First-principles data

According to PBE, a zirconium substitutional on yttrium in M'-TaYO4 (1 in 4) has a ΔE_sub of 2.49 eV.

At the PBE level, a sulfur substitutional on arsenic (site 1 of 4) in monoclinic Ga3PAs2 (Cm) (1 in 8) (remark: doubtful: it includes the strain energy of another functional's geometry) shows a ΔE_sub of 0.29 eV.

According to r2SCAN, Se substituting for P in Al4PAs2Sb (P-42m) (1 in 8) has a ΔE_sub of 0.54 eV.

According to MACE-MPA-0 (machine-learned potential), a germanium substitutional on gallium (site 1 of 2) in monoclinic AlGa2In3N6 (Cm) (1 in 6) has a ΔE_sub of 0.66 eV.

According to r2SCAN+rVV10, a molybdenum substitutional on tungsten in 3R-WS2 (1 in 16) has a ΔE_sub of -0.25 eV.

According to PW91, Bi substituting for Sn in NaSnP (P63mc) (1 in 8) (remark: doubtful: it includes the strain energy of another functional's geometry) has a ΔE_sub of 0.84 eV.

According to PW91, a germanium substitutional on aluminum (11-fold site) in trigonal Al3Pt2 (P-3m1) (1 in 18) (remark: doubtful: it includes the strain energy of another functional's geometry) has a ΔE_sub of 1.36 eV.

At the PBEsol level, Ru substituting for Ti (site 2 of 2) in BaSr2Ti3O9 (P-3m1) (1 in 6) shows a ΔE_sub of 6.69 eV.